Computed values

We ran ωB97M-V/SMD//B3LYP-D4 with no outer waters and a literature proton hydration energy on the aqueous half-reaction [VOF3(H2O)2] + e⁻ ⇌ [VOF3(H2O)]⁻ + H2O (remark: this method missed its lab check; the method's mean absolute error on like measurements is 0.49 V) and found that its standard electrode potential vs SHE is 1.29 V.

When the aqueous half-reaction [CuI(H2O)4]⁺ + e⁻ ⇌ [CuI(H2O)3] + H2O is calculated with r²SCAN-D4/SMD//B3LYP-D4 with no outer waters and a literature proton hydration energy (remark: the same calculation in ωB97M-V/SMD missed its lab check; the method's mean absolute error on like measurements is 0.26 V), the standard electrode potential vs SHE is 0.44 V.

We ran ωB97M-V/C-PCM//B3LYP-D4 with no outer waters on the aqueous half-reaction [Ge(OH)4] + 2 H⁺ + 2 e⁻ ⇌ [Ge(OH)2(H2O)] + H2O (remark: the same calculation in ωB97M-V/SMD missed its lab check) and found that its standard electrode potential vs SHE is -0.29 V.

When the aqueous half-reaction [MoOCl2(H2O)3] + e⁻ ⇌ [MoCl2(OH)2(H2O)2]⁻ is calculated with ωB97M-V/SMD//B3LYP-D4 with no outer waters and a literature proton hydration energy (remark: this method missed its lab check; the method's mean absolute error on like measurements is 0.49 V), the standard electrode potential vs SHE is -0.34 V.

When the aqueous half-reaction [Ge(OH)3(H2O)2]⁺ + 2 H⁺ + 2 e⁻ ⇌ [Ge(OH)(H2O)3]⁺ + H2O is calculated with ωB97M-V/SMD//B3LYP-D4 with no outer waters (remark: this method missed its lab check; the method's mean absolute error on like measurements is 0.49 V), the standard electrode potential vs SHE is -0.10 V.

When the aqueous half-reaction [Mo(OH)4(H2O)2] + H⁺ + e⁻ ⇌ [Mo(OH)3(H2O)3] is calculated with PBE0-D3(BJ)/SMD//B3LYP-D4 with no outer waters (remark: the same calculation in ωB97M-V/SMD missed its lab check; the method's mean absolute error on like measurements is 0.38 V), the standard electrode potential vs SHE is -0.50 V.

We ran PBE0-D3(BJ)/SMD//B3LYP-D4 with 12 explicit outer waters on the aqueous half-reaction [CeF5(H2O)2]⁻ + e⁻ ⇌ [CeF5(H2O)]²⁻ + H2O (remark: the method's mean absolute error on like measurements is 0.19 V) and found that its standard electrode potential vs SHE is 0.81 V.

We ran LC-ωPBE-D3(BJ)/SMD//B3LYP-D4 with no outer waters on the aqueous half-reaction [Pd(OH)2(H2O)4]²⁺ + 2 H⁺ + 2 e⁻ ⇌ [Pd(H2O)4]²⁺ + 2 H2O (remark: the same calculation in ωB97M-V/SMD missed its lab check; the method's mean absolute error on like measurements is 0.44 V) and found that its standard electrode potential vs SHE is 1.99 V.

We ran ωB97M-V/SMD//B3LYP-D4 with no outer waters and a literature proton hydration energy on the half-reaction [AuCl2(H2O)2]⁺(aq) + 2 e⁻ → [AuCl2]⁻(aq) + 2 H2O (remark: this method missed its lab check; the method's mean absolute error on like measurements is 0.49 V) and found that its standard electrode potential vs SHE is 1.84 V.

We ran r²SCAN-D4/SMD//B3LYP-D4 with no outer waters on the aqueous half-reaction [RuO4]⁻ + H2O + H⁺ + e⁻ ⇌ [RuO3(OH)(H2O)]⁻ (remark: the same calculation in ωB97M-V/SMD missed its lab check; the method's mean absolute error on like measurements is 0.26 V) and found that its standard electrode potential vs SHE is 0.63 V.

We ran LC-ωPBE-D3(BJ)/SMD//B3LYP-D4 with no outer waters and a literature proton hydration energy on the aqueous half-reaction [Fe(C6H5O7)(H2O)3] + e⁻ ⇌ [Fe(C6H5O7)(H2O)3]⁻ (ligand, in any protonation state: citrate) (remark: the same calculation in ωB97M-V/SMD missed its lab check; the method's mean absolute error on like measurements is 0.44 V) and found that its standard electrode potential vs SHE is 0.72 V.

When the aqueous half-reaction [Cu(CH2N5)(H2O)5]⁺ + e⁻ ⇌ [Cu(CH2N5)(H2O)] + 4 H2O (ligand, in any protonation state: 5-aminotetrazolate) is calculated with r²SCAN-D4/SMD//B3LYP-D4 with 12 explicit outer waters (remark: the method's mean absolute error on like measurements is 0.30 V; a structure keeps a stray imaginary mode), the standard electrode potential vs SHE is 0.19 V.

We ran PBE0-D3(BJ)/SMD//B3LYP-D4 with 12 explicit outer waters on the aqueous half-reaction [WO(OH)3(H2O)2] + H⁺ + e⁻ ⇌ [W(OH)4(H2O)2] (remark: the method's mean absolute error on like measurements is 0.19 V) and found that its standard electrode potential vs SHE is -0.87 V.

When the aqueous one-electron redox couple [Mn(OH)2(H2O)4]⁺, H⁺/[Mn(OH)(H2O)5]⁺ is calculated with r²SCAN-D4/SMD//B3LYP-D4 with no outer waters (remark: the same calculation in ωB97M-V/SMD missed its lab check; the method's mean absolute error on like measurements is 0.26 V), the standard electrode potential vs SHE is 0.50 V.

When the reduction half-reaction [Co(C2H6O7P2)(H2O)4]⁺ + e⁻ → [Co(C2H6O7P2)(H2O)4] in water (ligand, in any protonation state: 1-hydroxyethane-1,1-diphosphonate) is calculated with ωB97M-V/C-PCM//B3LYP-D4 with no outer waters and a literature proton hydration energy (remark: the same calculation in ωB97M-V/SMD missed its lab check), the standard electrode potential vs SHE is 2.23 V.

We ran LC-ωPBE-D3(BJ)/SMD//B3LYP-D4 with no outer waters and a literature proton hydration energy on the aqueous half-reaction [RuF(OH)3(H2O)2] + e⁻ ⇌ [RuF(OH)3(H2O)2]⁻ (remark: the same calculation in ωB97M-V/SMD missed its lab check; the method's mean absolute error on like measurements is 0.44 V) and found that its standard electrode potential vs SHE is -0.10 V.

When the aqueous half-reaction [WO4]²⁻ + 2 H2O + H⁺ + e⁻ ⇌ [WO(OH)5]²⁻ is calculated with ωB97M-V/SMD//B3LYP-D4 with no outer waters (remark: this method missed its lab check; the method's mean absolute error on like measurements is 0.49 V), the standard electrode potential vs SHE is -1.07 V.

When the aqueous half-reaction [Ru(C5H7O2)(H2O)4]²⁺ + e⁻ ⇌ [Ru(C5H7O2)(H2O)4]⁺ (ligand, in any protonation state: acetylacetonate) is calculated with ωB97M-V/SMD//B3LYP-D4 with 12 explicit outer waters (remark: the method's mean absolute error on like measurements is 0.19 V), the standard electrode potential vs SHE is 0.06 V.

When the aqueous half-reaction [RuF2(OH)3(H2O)]⁻ + H⁺ + e⁻ ⇌ [RuF2(OH)2(H2O)2]⁻ is calculated with ωB97M-V/SMD//B3LYP-D4 with no outer waters (remark: this method missed its lab check; the method's mean absolute error on like measurements is 0.49 V), the standard electrode potential vs SHE is 0.48 V.

When the aqueous half-reaction [Ru(H2PO4)(H2O)5]²⁺ + e⁻ ⇌ [Ru(H2PO4)(H2O)5]⁺ (ligand, in any protonation state: phosphate) is calculated with r²SCAN-D4/SMD//B3LYP-D4 with no outer waters and a literature proton hydration energy (remark: the same calculation in ωB97M-V/SMD missed its lab check; the method's mean absolute error on like measurements is 0.26 V), the standard electrode potential vs SHE is 0.11 V.

When the aqueous half-reaction [RuO2F2(OH)]⁻ + H2O + 2 H⁺ + 2 e⁻ ⇌ [RuF2(OH)3(H2O)]⁻ is calculated with ωB97M-V/SMD//B3LYP-D4 with 12 explicit outer waters (remark: the method's mean absolute error on like measurements is 0.19 V), the standard electrode potential vs SHE is 1.48 V.

We ran PBE0-D3(BJ)/SMD//B3LYP-D4 with 12 explicit outer waters on the aqueous half-reaction [MoO(OH)4]⁻ + H2O + H⁺ + e⁻ ⇌ [Mo(OH)5(H2O)]⁻ (remark: the method's mean absolute error on like measurements is 0.19 V) and found that its standard electrode potential vs SHE is -0.55 V.

We ran r²SCAN-D4/SMD//B3LYP-D4 with 12 explicit outer waters on the aqueous half-reaction [Co(C2H3O2)(H2O)5]²⁺ + e⁻ ⇌ [Co(C2H3O2)(H2O)5]⁺ (ligand, in any protonation state: acetate) (remark: the method's mean absolute error on like measurements is 0.30 V) and found that its standard electrode potential vs SHE is 0.96 V.

When the aqueous half-reaction [RuF5(H2O)]⁻ + e⁻ ⇌ [RuF5(H2O)]²⁻ is calculated with r²SCAN-D4/SMD//B3LYP-D4 with no outer waters and a literature proton hydration energy (remark: the same calculation in ωB97M-V/SMD missed its lab check; the method's mean absolute error on like measurements is 0.26 V), the standard electrode potential vs SHE is -0.51 V.